Simulation summary

Calculations on rutile-type RuO₂ with phonons alone in PBEsol, at 300 K yield an electron mean free path at 300 K of 4.3 nm.
With phonons alone in PBEsol, at 300 K, we obtain for tetragonal Zr₂Cu (space group I4/mcm, no. 140) an electron mean free path at 300 K of 1.2 nm.